| Compound | Symmetry | Method | Formation energy [eV/atom] |
|---|---|---|---|
| Ti4Ga2GeC | P-3m1, no. 164 | PBEsol | -0.59 |